Simulation summary

According to r2SCAN+U, Cu3 Ga2 Mn1 O9 Rh2 (P$\bar{6}$m2, #187) (remark: the magnetic order is undecided) has a largest atomic moment of 2.94 μB and a magnetisation of 0.00 T.
At the r²SCAN level, Na1 S2 V1 (I$\bar{4}$2d, #122) shows a largest atomic moment of 1.72 μB, a magnetisation of 0.25 T, a size of the spin polarisation at Fermi level of 100 % and a lead of parallel spins over the best other order of 30 meV per magnetic atom.
According to r2SCAN+rVV10, Bi2 Cu1 In1 O6 (P1, #1) has a largest atomic moment of 0.56 μB, a magnetisation of 0.00 T and a lead of parallel spins over the best other order of -107 meV per magnetic atom.
At the r²SCAN level, In1 O4 Ru1 (R$\bar{3}$m, #166) (remark: the magnetic order is undecided) shows a largest atomic moment of 0.54 μB, a magnetisation of 0.19 T, a size of the spin polarisation at Fermi level of 89 % and a lead of parallel spins over the best other order of 1 meV per magnetic atom.